First-principles data

[r2SCAN+rVV10//rev-vdW-DF2] COOH adsorbed on Mo(110) in the presence of 1.7 preadsorbed ethylbenzene molecules per nm², 1.75 nm² cell, PhEt: ethylbenzene (remark: the same calculation in rev-vdW-DF2 missed its lab check on clean surfaces; the search may have missed a lower arrangement of the layer; the clean surface's cell may differ in width): adsorption energy difference from the bare surface (positive if weaker) = -0.09 eV